According to rev-vdW-DF2, TaCpN adsorbed on N-terminated ε-TaN(10-11) has a d(Ta_ads–N_surf), shortest of 2.06 angstrom, a shortest adsorbate-surface Ta-Ta bond length of 2.73 angstrom, a d(C_ads–Ta_surf), shortest of 2.76 angstrom, a d(N_ads–Ta_surf), shortest of 2.02 angstrom, a longest Ta–C bond in the adsorbed species of 2.44 angstrom and a d$_{max}$(C-C) within the adsorbate of 1.45 angstrom.